[DFT-HSE06] Y2Rh3Sn5 [Cmc21], r2SCAN structure, axes a < c < b: ballistic conductance per area (across the (111) plane) = 0.473 ×10¹⁵ S/m²
[DFT-r2SCAN] tetragonal tetrapalladium sulfide (Pd4S) [P-421c], structure optimized with r2SCAN: ballistic conductance per area (across the (001) plane) = 0.252 ×10¹⁵ S/m², ballistic conductance per area (across the (100) plane) = 0.380 ×10¹⁵ S/m², ballistic conductance per area (across the (110) plane) = 0.401 ×10¹⁵ S/m², ballistic conductance per area (across the (101) plane) = 0.346 ×10¹⁵ S/m², ballistic conductance per area (across the (111) plane) = 0.370 ×10¹⁵ S/m²
[DFT-HSE06] orthorhombic K2Cu5Te5 [Cmcm], structure optimized with r2SCAN, axes chosen so that c > b > a (remark: without dispersion, so weakly bound layers or chains may lie too far apart): ballistic conductance per area (across the (111) plane) = 0.261 ×10¹⁵ S/m²
[r2SCAN with spin–orbit coupling] orthorhombic YWC2 [Pnma], after r2SCAN structural relaxation, unit cell with b < a < c: ballistic conductance per area (across the (001) plane) = 0.328 ×10¹⁵ S/m², ballistic conductance per area (across the (100) plane) = 0.236 ×10¹⁵ S/m², ballistic conductance per area (across the (010) plane) = 0.396 ×10¹⁵ S/m², ballistic conductance per area (across the (110) plane) = 0.367 ×10¹⁵ S/m², ballistic conductance per area (across the (101) plane) = 0.274 ×10¹⁵ S/m², ballistic conductance per area (across the (011) plane) = 0.387 ×10¹⁵ S/m²